Within r²SCAN, the nitrogen-decorated oxygen vacancy close to the a-Al2O3/bixbyite-In2O3(001) interface (0.0 Å inside the bixbyite In2O3 layer, measured from interface 1) (remark: one site in one model; shallow levels aren't counted; includes a wider rearrangement of the stack) is found to have an equilibrium charge state (E_F at the VBM of bixbyite-phase In2O3) of 3 e and a charge state of lowest formation energy with E_F at the CBM of In2O3 in the bixbyite structure of -1 e.